transition-state theory on optB88-vdW//r2SCAN+rVV10 predicts that the reaction HfCl4 → HfCl3* + Cl* at a full inhibitor layer of trimethoxy(propyl)silane (bound by Si(nPr)(OMe)3 → SiC5H13O2* + CH2O* + ½ H2; 2.0 per nm²) on bare W(110) (1.48 nm² cell, gas at 10 Pa) (remark: not checked against measurements; a lower path may exist; from a constrained structure, not a true saddle; the inhibitors move aside, over an unknown barrier; the product can fall back, so it assumes a further step that takes 1 s; the top may be a constrained point on the way into the layer; with estimated vibrations) has a log10(r_net / s⁻¹) per site at 150 °C, competing reactions neglected of -7.7, a log10(r_net / s⁻¹) per site at 250 °C, competing reactions neglected of -6.2 and a log10(r_net / s⁻¹) per site at 350 °C, competing reactions neglected of -5.3. transition-state theory on rev-vdW-DF2//r2SCAN+rVV10 predicts that the reaction [CH3O]* + Mo(NtBu)2(NMe2)2 → NMe2* + [CH3O]Mo(NtBu)2(NMe2) (Mo(NtBu)2(NMe2)2 = bis(tert-butylimido)bis(dimethylamido)molybdenum) at a full inhibitor layer of trimethoxy(propyl)silane (bound by Si(nPr)(OMe)3 → SiC5H13O2* + CH3O*; 1.7 per nm²), less one molecule per cell, on bare TiN(100) (1.78 nm² cell, gas at 10 Pa) (remark: not checked against measurements; from a constrained structure, not a true saddle; in the adsorbed product the ligand only bridges to the surface; the constraint may raise the top; the products lie above the transition state; the separated products may be too high; with estimated vibrations) has a log10(r_net / s⁻¹) per site at 150 °C, competing reactions neglected of -11.1, a log10(r_net / s⁻¹) per site at 250 °C, competing reactions neglected of -10.4 and a log10(r_net / s⁻¹) per site at 350 °C, competing reactions neglected of -9.9. transition-state theory on ωB97M-V//r2SCAN+rVV10 predicts that the reaction [C2H3O2]* + Hf(MeCp)2Me2 → Me* + [C2H3O2]Hf(MeCp)2Me (Hf(MeCp)2Me2 = dimethylbis(methylcyclopentadienyl)hafnium) at a full inhibitor layer of acetic acid (bound by AcOH + NH2* → C2H3O2* + NH3; 4.3 per nm²), less one molecule per cell, on amorphous Si3N4 with 4.3 NH2 and 4.3 NH per nm² (1.16 nm² cell, gas at 10 Pa) (remark: not checked against measurements; crowded by its periodic images; from a constrained structure, not a true saddle; its edge-sharing tetrahedra may be unusually reactive; one patch of a glass that a learned potential made; the slab has a lower form; with estimated vibrations) has a log10(r_net / s⁻¹) per site at 150 °C, competing reactions neglected of -10.9, a log10(r_net / s⁻¹) per site at 250 °C, competing reactions neglected of -9.3 and a log10(r_net / s⁻¹) per site at 350 °C, competing reactions neglected of -8.2. transition-state theory on rev-vdW-DF2//r2SCAN+rVV10 predicts that the reaction O-H* + MoCl5 → O-MoCl4* + HCl at a full inhibitor layer of methanesulfonic acid (bound by MeSO3H + OH* → CH3SO3* + H2O; 3.6 per nm²), less one molecule per cell, on amorphous Al2O3 with 7.2 OH per nm² (1.11 nm² cell, gas at 10 Pa) (remark: not checked against measurements; one patch of a glass that a learned potential made; the slab has a lower form; with estimated vibrations) has a log10(r_net / s⁻¹) per site at 250 °C, competing reactions neglected of 1.3, a log10(r_net / s⁻¹) per site at 400 °C, competing reactions neglected of 0.9 and a log10(r_net / s⁻¹) per site at 550 °C, competing reactions neglected of 0.7. transition-state theory on HSE06-D3(BJ)//r2SCAN+rVV10 gives the reaction [C6H5N]H* + HfCp(NMe2)3 → [C6H5N]Hf(C5H5)(NMe2)2* + HNMe2 (HfCp(NMe2)3 = (cyclopentadienyl)tris(dimethylamido)hafnium) at a full inhibitor layer of aniline (bound by aniline + OH* → C6H6N* + H2O; 4.2 per nm²), less one molecule per cell, on amorphous HfO2 with 6.7 OH per nm² (1.19 nm² cell, gas at 10 Pa) (remark: not checked against measurements; an unconfirmed saddle; one patch of a glass that a learned potential made; the separated products may be too high; with estimated vibrations) a log10(r_net / s⁻¹) per site at 150 °C, competing reactions neglected of -18.5, a log10(r_net / s⁻¹) per site at 250 °C, competing reactions neglected of -16.4 and a log10(r_net / s⁻¹) per site at 350 °C, competing reactions neglected of -14.9. transition-state theory on rev-vdW-DF2//r2SCAN+rVV10 predicts that the reaction [C5H15N2Si]* + Ru(tmm)(CO)3 → [C5H15N2Si]Ru(tmm)(CO)2* + CO (Ru(tmm)(CO)3 = tricarbonyl(trimethylenemethane)ruthenium) at a full inhibitor layer of tris(dimethylamino)(methyl)silane (bound by SiMe(NMe2)3 + H* → SiC5H15N2* + C2H7N; 0.7 per nm²) on model SiOCH: methylated a-SiO2, 2.8 Si-CH3 nm⁻², 1.4 OH nm⁻² (1.45 nm² slab cell, gas phase at 10 Pa) (remark: not checked against measurements; an unconfirmed saddle; one patch of a glass that a learned potential made; the slab may have a lower form; with estimated vibrations) has a log10(r_net / s⁻¹) per site at 150 °C, competing reactions neglected of -19.2, a log10(r_net / s⁻¹) per site at 250 °C, competing reactions neglected of -15.7 and a log10(r_net / s⁻¹) per site at 350 °C, competing reactions neglected of -13.2. transition-state theory on rev-vdW-DF2//r2SCAN+rVV10 gives the reaction Ru(chd)(CO)3 → C9H7O3Ru* + H* (by C-H scission; Ru(chd)(CO)3 = tricarbonyl(1,3-cyclohexadiene)ruthenium) at a full inhibitor layer of bis(dimethylamino)dimethylsilane (bound by SiMe2(NMe2)2 → SiC6H17N2* + ½ H2; 1.9 per nm²) on bare Ru(0001) (1.57 nm² cell, gas at 10 Pa) (remark: not checked against measurements; an unconfirmed saddle; no path to this product was searched; the inhibitors move aside, over an unknown barrier; with estimated vibrations) a log10(r_net / s⁻¹) per site at 150 °C, competing reactions neglected of -10.8, a log10(r_net / s⁻¹) per site at 250 °C, competing reactions neglected of -9.5 and a log10(r_net / s⁻¹) per site at 350 °C, competing reactions neglected of -8.6. transition-state theory on optB88-vdW//r2SCAN+rVV10 predicts that the reaction O-H* + HfCp2Me2 → O-Hf(C5H5)2Me* + CH4 (HfCp2Me2 = bis(cyclopentadienyl)dimethylhafnium) on Cu2O(100) with 5.6 bridging OH per nm² (a model of copper's native oxide) (1.43 nm² cell, gas at 10 Pa) (remark: r2SCAN+rVV10 missed its lab check on sticking probabilities) has a log10(r_net / s⁻¹) per site at 150 °C, competing reactions neglected of 3.3, a log10(r_net / s⁻¹) per site at 250 °C, competing reactions neglected of 2.2, a log10(r_net / s⁻¹) per site at 350 °C, competing reactions neglected of 1.5 and a log10(r_net / s⁻¹) per site at 450 °C, competing reactions neglected of 1.0.